We ran r2SCAN+U on Tl3MnO4 in P63 and found that its B$_0$ is 11 GPa.
When Pd$_4$Cu$_5$Al in P-1 is calculated with DFT-r2SCAN, the B$_0$ is 171 GPa.
When fresnoite-type Rb$_2$V$_3$O$_8$ is calculated with r2SCAN+U, the B$_0$ is 42 GPa.
We ran DFT-r2SCAN on LaNi2PtB in Imma and found that its B$_0$ is 139 GPa.
We ran r2SCAN+rVV10 on K$_2$Ge$_2$O$_5$ in Cc and found that its B$_0$ is 37 GPa.
When AgNb$_2$Te$_4$ in Pm is calculated with r2SCAN+rVV10, the B$_0$ is 56 GPa.
When DyRhBi in P-62m is calculated with r2SCAN+rVV10, the B$_0$ is 113 GPa.
We ran DFT-r2SCAN on Hf$_2$Sn in Pnma and found that its B$_0$ is 121 GPa.
We ran r2SCAN+rVV10 on Sr$_2$HgSe$_3$ in Cc and found that its B$_0$ is 37 GPa.
When Sr$_{23}$Zr$_4$TiO$_{32}$ in Cmmm is calculated with DFT-r2SCAN, the B$_0$ is 94 GPa.
When MoGa$_{26}$As$_{27}$ in F-43m is calculated with DFT-r2SCAN, the B$_0$ is 73 GPa.
When ThGe3 in Pm-3m is calculated with DFT-r2SCAN, the B$_0$ is 92 GPa.
When NaGdI$_4$ in P2/c is calculated with DFT-r2SCAN, the B$_0$ is 14 GPa.
When Ba$_2$Mg(BO$_3$)$_2$ in R-3m is calculated with DFT-r2SCAN, the B$_0$ is 99 GPa.
We ran DFT-r2SCAN on CaMg$_2$F$_6$ in C2/m and found that its B$_0$ is 72 GPa.
When MgIn$_7$Nb$_8$F$_{48}$ in R-3 is calculated with DFT-PBEsol, the B$_0$ is 6 GPa.